Simulation summary

YNiGa in Pnma was studied in r2SCAN meta-GGA, where its number of electrons in occupied 4d states per Y atom equals 2.1, its barycentre of the filled part of the Y 4d band referenced to the Fermi energy equals -2.36 eV, its number of electrons in occupied 3d states per Ni atom equals 8.9, its barycentre of the filled part of the Ni 3d band referenced to the Fermi energy equals -1.82 eV, its number of electrons in occupied 4s states per Ga atom equals 1.2 and its barycentre of the filled part of the Ga 4s band referenced to the Fermi energy equals -6.65 eV.
Within r2SCAN meta-GGA, Ba2Mg4In3Ga in P-4m2 is found to have a number of electrons in occupied 4s states per Ga atom of 1.6, a barycentre of the filled part of the Ga 4s band referenced to the Fermi energy of -5.59 eV, a number of electrons in occupied 4p states per Ga atom of 2.8 and a barycentre of the filled part of the Ga 4p band referenced to the Fermi energy of -1.64 eV.
Within r2SCAN meta-GGA, Sr2GaNbO6 in Fm-3m is found to have a number of electrons in occupied 4s states per Ga atom of 0.5, an occupied Ga 4s band center relative to the valence band maximum of -6.21 eV, a number of electrons in occupied 4p states per Ga atom of 0.7, an occupied Ga 4p band center relative to the valence band maximum of -3.99 eV, a number of electrons in occupied 4d states per Nb atom of 2.6 and an occupied Nb 4d band center relative to the valence band maximum of -3.71 eV.
Within r2SCAN meta-GGA, Zn4Ga2Al3 in P3m1 is found to have a number of electrons in occupied 3d states per Zn atom of 10, a barycentre of the filled part of the Zn 3d band referenced to the Fermi energy of -7.86 eV, a number of electrons in occupied 4s states per Ga atom of 1.3, a barycentre of the filled part of the Ga 4s band referenced to the Fermi energy of -5.57 eV, a number of electrons in occupied 4p states per Ga atom of 2.1 and a barycentre of the filled part of the Ga 4p band referenced to the Fermi energy of -4.49 eV.
Bi3TaO7 in C2221 was studied in r2SCAN meta-GGA, where its number of electrons in occupied 2p states per O atom equals 5.0 and its occupied O 2p band center relative to the valence band maximum equals -2.98 eV.
NbCoGe in Pnma was studied in r2SCAN meta-GGA, where its number of electrons in occupied 4d states per Nb atom equals 4.3, its barycentre of the filled part of the Nb 4d band referenced to the Fermi energy equals -2.74 eV, its number of electrons in occupied 3d states per Co atom equals 7.9, its barycentre of the filled part of the Co 3d band referenced to the Fermi energy equals -1.98 eV, its number of electrons in occupied 4s states per Ge atom equals 1.3 and its barycentre of the filled part of the Ge 4s band referenced to the Fermi energy equals -9.95 eV.
Ca2Rh2In3 in C2/m was studied in r2SCAN meta-GGA, where its number of electrons in occupied 4d states per Rh atom equals 8.7, its barycentre of the filled part of the Rh 4d band referenced to the Fermi energy equals -2.01 eV, its number of electrons in occupied 5s states per In atom equals 1.2, its barycentre of the filled part of the In 5s band referenced to the Fermi energy equals -5.80 eV, its number of electrons in occupied 5p states per In atom equals 2.3 and its barycentre of the filled part of the In 5p band referenced to the Fermi energy equals -2.69 eV.
VMnFe14 in Cmmm was studied in r2SCAN meta-GGA, where its number of electrons in occupied 3d states per V atom equals 3.9, its barycentre of the filled part of the V 3d band referenced to the Fermi energy equals -2.48 eV, its number of electrons in occupied 3d states per Mn atom equals 5.8, its barycentre of the filled part of the Mn 3d band referenced to the Fermi energy equals -2.02 eV, its number of electrons in occupied 3d states per Fe atom equals 6.8 and its barycentre of the filled part of the Fe 3d band referenced to the Fermi energy equals -2.37 eV.
Sc6Se5 in C2/m was studied in r2SCAN meta-GGA, where its number of electrons in occupied 3d states per Sc atom equals 2.0, its barycentre of the filled part of the Sc 3d band referenced to the Fermi energy equals -2.82 eV, its number of electrons in occupied 4p states per Se atom equals 4.7 and its barycentre of the filled part of the Se 4p band referenced to the Fermi energy equals -5.35 eV.
ScRhAuZn in I-4m2 was studied in r2SCAN meta-GGA, where its number of electrons in occupied 3d states per Zn atom equals 10 and its barycentre of the filled part of the Zn 3d band referenced to the Fermi energy equals -7.57 eV.
Within r2SCAN meta-GGA, La3Ir2Zn in Pnma is found to have a number of electrons in occupied 3d states per Zn atom of 9.9 and a barycentre of the filled part of the Zn 3d band referenced to the Fermi energy of -7.55 eV.
Heusler Ni2MnSb was studied in r2SCAN meta-GGA, where its number of electrons in occupied 3d states per Ni atom equals 9.0, its barycentre of the filled part of the Ni 3d band referenced to the Fermi energy equals -2.13 eV, its number of electrons in occupied 3d states per Mn atom equals 5.6, its barycentre of the filled part of the Mn 3d band referenced to the Fermi energy equals -3.24 eV, its number of electrons in occupied 5s states per Sb atom equals 1.6 and its barycentre of the filled part of the Sb 5s band referenced to the Fermi energy equals -11.21 eV.